Computed values

Calculations on B on C's site next to a vacancy of C in 3C-SiC in F-43m (3C polytype, charge 0, spin 1/2, about Cs symmetry, nucleus: C with 4 Si at 1.86 to 1.90 Å, 4.83 Å from the atom with the most spin, mean of 2 alike) with DD-PBE0 on HSE06 geometries yield an isotropic ¹³C hyperfine coupling constant of 19.4 MHz, a dipolar ¹³C hyperfine coupling constant T (A∥ = a_iso + 2T) of 3.44 MHz and a local spin population from Voronoi analysis of 0.034 electrons.